Calculated properties

We ran HSE06 on Co6IrCu2Ru6 (Cm, no. 8) (+0.8% uniaxial strain along [001]) (remark: not the ground state) and found that its near-Fermi-level density of states (DOS, window half-width ≈ 0.4 eV) is 0.488 states/eV per atom, its degree of spin polarisation around EF is -19.25 % and its largest atomic spin magnetic moment is 2.337 μB.